crystal & symmetry & system & method & remark & result & expt. \\
\hline
w-BeO with a 180° domain wall on (21$\bar{3}$0) & - & IDB* domain wall, kink-to-kink distance 2½ cells, elementary step carried by the kinks already present & HSE06 on r2SCAN+rVV10 geometries & not checked against measurements; small changes of the gap are unreliable & theoretical band gap (of a single domain, on the supercell's k-mesh) 9.7 eV; theoretical band gap (with the walls, on the supercell's k-mesh) 9.6 eV; VBM shift relative to a single domain 0.07 eV; change in conduction band minimum from the single-domain value -0.01 eV & - \\
Sc-substituted wurtzite AlN (50% cation-site substitution) & - & (0001) layer biaxially strained by -1%, one Al$_{24}$Sc$_{24}$N$_{48}$ quasirandom cell, no configurational averaging & r²SCAN & the same calculation in HSE06 missed its lab check & theoretical band gap (counting any defect levels) 3.4 eV & - \\
zinc blende GaN co-doped with 4.17% Zn and 2.08% Nb on the cation sites & - & fully relaxed Ga$_{45}$Zn$_{2}$NbN$_{48}$ supercell, one special quasi-random structure & r²SCAN & the same calculation in HSE06 missed its lab check & theoretical band gap (counting any defect levels) 1.5 eV & - \\
Ti-alloyed polar Pca2₁ ZrO$_{2}$ with Ti on 6.25% of cation sites & - & ε = -3% (biaxial), (001) film, Zr$_{30}$Ti$_{2}$O$_{64}$ SQS supercell, uniform P reversal, spacer and polar layers trading places & HSE06 on r2SCAN+rVV10 geometries & - & theoretical band gap (at the transition state) 4.8 eV & - \\
wurtzite AlN co-doped with Sr (12.5% of cation sites) and Si (12.5% of cation sites) & - & fully relaxed Al$_{36}$Sr$_{6}$Si$_{6}$N$_{48}$ supercell, one special quasi-random structure & r2SCAN+rVV10 & the same calculation in HSE06 missed its lab check & theoretical band gap (counting any defect levels) 2.4 eV & - \\
antipolar Pbca phase of Hf$_{0.5}$Zr$_{0.5}$O$_{2}$ & - & coherent with the (001) plane of the polar phase at +2% biaxial strain, in its own most stable orientation, one SQS supercell (Hf$_{16}$Zr$_{16}$O$_{64}$) & HSE06 on r2SCAN+rVV10 geometries & not checked against measurements & theoretical band gap 5.6 eV & - \\
tetragonal (P42/nmc) ZrO2 with Gd on 6.25% of the cation sites and Nb on 6.25% of the cation sites & - & stress-free, one quasi-random Zr28Gd2Nb2O64 cell & HSE06 on r2SCAN+rVV10 geometries & not checked against measurements; 4f levels left out & theoretical band gap (counting any defect levels) 4.8 eV & - \\
TiO$_{2}$ (anatase, 8 f.u.) with Ti partially replaced by 1 Ga and 1 V & - & lowest-energy configuration found, relaxed to zero stress, space group P$\bar{4}$2m & HSE06 on r2SCAN+rVV10 geometries & not checked against measurements & theoretical band gap 3.4 eV & - \\
t-phase HfO$_{2}$ (P42/nmc) with 6.25% Er (cation-site basis) and 1.56% compensating O vacancies (O-site basis) & - & coherent with the (001) plane of the polar phase at 0% biaxial strain, in its own most stable orientation, one SQS supercell (Hf$_{30}$Er$_{2}$O$_{63}$) & r²SCAN & not checked against measurements; the tetragonal cell is distorted, and is tetragonal only on average; 4f levels left out & theoretical band gap (counting any defect levels) 4.9 eV & - \\
polar orthorhombic HfO$_{2}$ (space group 29) with cation-site Lu at 6.25% and compensating O vacancies on 1.56% of the O sublattice & - & σ = 0, Hf$_{30}$Lu$_{2}$O$_{63}$ SQS (one configuration), lowest path found for P reversal of 32 f.u., no constraint on the path & HSE06 on r2SCAN+rVV10 geometries & - & theoretical band gap (at the transition state) 5.0 eV & - \\
neodymium-doped TiO$_{2}$ anatase with interstitial hydrogen (1 Nd in place of Ti and 1 H_int in 8 formula units) & - & relaxed to zero stress, lowest-energy configuration sampled, SG P1 & DD-PBE0 on r2SCAN+rVV10 geometries & not checked against measurements; 4f levels left out & theoretical band gap 4.0 eV & - \\
perovskite-type BaSnO$_{3}$ & - & (001) film at +3% biaxial strain, space group Fmmm & LDA & not checked against measurements; its symmetry isn't settled & theoretical band gap 1.0 eV & - \\
Mg-doped monoclinic Hf$_{0.5}$Zr$_{0.5}$O$_{2}$ (P21/c) with Mg on 3.12% of cation sites and charge-compensating vacancies on 1.56% of O sites & - & coherent with the (001) plane of the polar phase at -3% biaxial strain, in its own most stable orientation, one SQS supercell (Zr$_{16}$Hf$_{15}$MgO$_{63}$) & r2SCAN+rVV10 & not checked against measurements & theoretical band gap (counting any defect levels) 4.2 eV & - \\
wurtzite AlN with Er on 8.33% of the cation sites & - & stress-free, one quasi-random Al44Er4N48 cell, uniform polarization reversal through the layered hexagonal structure & HSE06 on r2SCAN+rVV10 geometries & 4f levels left out & theoretical band gap (at the transition state) 4.1 eV & - \\
rutile tin dioxide & - & - & G0W0@PBEsol on r2SCAN+rVV10 geometries & not checked against measurements & theoretical band gap 3.0 eV & band gap = 3.6 eV (bulk) \\
lanthanum-doped AlN, hexagonal BN-like polymorph with planarity enforced, 16.7% cation-site doping & - & in-plane cell vectors of the wurtzite phase's (0001) plane scaled by +1% biaxial strain, one special quasi-random Al$_{40}$La$_{8}$N$_{48}$ cell & r2SCAN+rVV10 & the same calculation in HSE06 missed its lab check & theoretical band gap (counting any defect levels) 2.5 eV & - \\
wurtzite AlN with Ca on 4.17% of the cation sites and Zr on 4.17% of the cation sites & - & stress-free, one quasi-random Al44Ca2Zr2N48 cell, lowest unconstrained path found for polarization reversal in 48 formula units & HSE06 on r2SCAN+rVV10 geometries & - & theoretical band gap (at the transition state) 4.5 eV & - \\
β-platinum(II) iodide & P2$_{1}$/c & - & rev-vdW-DF2 & on a k-mesh that can miss the band edges & theoretical band gap 1.1 eV & - \\
wurtzite-type Al$_{0.86}$Sc$_{0.14}$N in bulk form & - & ordered alloy with zigzag chains of the rarer cation, stress-free & r2SCAN+rVV10 & not checked against measurements & theoretical band gap 3.9 eV & - \\
wurtzite AlN co-doped with Be (8.33% of cation sites) and Ti (8.33% of cation sites) & - & fully relaxed Al$_{40}$Be$_{4}$Ti$_{4}$N$_{48}$ supercell, one special quasi-random structure & LDA & the same calculation in HSE06 missed its lab check & theoretical band gap (counting any defect levels) 2.1 eV & - \\
Hf-substituted anatase TiO$_{2}$ (1 Hf on Ti sites per 8 formula units) & - & biaxially strained (101) film, ε = 0%, space group P$\bar{4}$2m & HSE06 on r2SCAN+rVV10 geometries & not checked against measurements & theoretical band gap 3.7 eV & - \\
3-layer stack of H-MoTe2 in AbA BcB CaC stacking & - & atomic planes listed from the bottom, A/B/C for anions and a/b/c for cations & rev-vdW-DF2 & not checked against measurements & theoretical band gap 0.9 eV & - \\
Cd-doped rocksalt ZnO with 16.7% of the cation sites substituted & - & fully relaxed Zn$_{40}$Cd$_{8}$O$_{48}$ supercell, one special quasi-random structure & LDA & the same calculation in HSE06 missed its lab check & theoretical band gap (counting any defect levels) 0.5 eV & - \\
a 3-layer stack of GaS in AbbA BaaB AbbA stacking & - & sites lettered from the bottom, anions in capitals & rev-vdW-DF2 & not checked against measurements & theoretical band gap 1.9 eV & - \\